Computed values

Task: estimate the r²SCAN+rVV10 result for CF₂ on am-HfO₂ with a surface OH concentration of 6.7×10¹⁴ cm⁻² (coverage 0.84 per nm², intact) (remark: partly dissociated, with a bond stretched by over 18%; one small patch, and a learned potential made the glass; at best metastable, as a reacted form is lower in r2SCAN+rVV10; a bond of the surface opens).
Answer: substrate deformation energy E_def,sub 1.70 eV, E(adsorbate in adsorbed geometry) − E(relaxed free adsorbate) 0.74 eV, interaction energy between the deformed adsorbate and the deformed surface -4.20 eV, nonlocal dispersion contribution to the adsorption energy -0.24 eV, change in vibrational zero-point energy (ZPE) due to adsorption 0.10 eV and maximum adsorbate vibrational wavenumber (harmonic approximation) 1186 1/cm

Q: What does r²SCAN + SOC + Boltzmann transport with a constant mean free path give for Lu₆MoSb₂ (space group P-62m) (r2SCAN structure) (remark: the same calculation in r2SCAN missed its lab check; without dispersion, so weakly bound layers or chains may lie too far apart; a component's sign depends on the scattering that is assumed; so anisotropic that a polycrystal's value can lie far from the mean)?
A: The ordinary Hall coefficient R0 at 295 K in a weak field parallel to a (negative for electron-like carriers) is -40.7 ×10⁻¹⁰ m³/C, the low-field ordinary Hall coefficient RH at 295 K for B ∥ c is 38.3 ×10⁻¹⁰ m³/C and the ordinary ⟨RH⟩ (295 K, B → 0, orientation average) is -14.4 ×10⁻¹⁰ m³/C.